First-principles data

4H-SiC (P63mc, no. 186), Cl_C–F_i complex, h configuration on the C sublattice, M(q = 0) = 0 μ_B, M(q = -1) = 1 μ_B, with the q = 0 state metastable by HISS (remark: a lower electronic state was found; such values missed their lab check) -> PL FWHM (0 K, hole capture, initial charge -1) 0.41 eV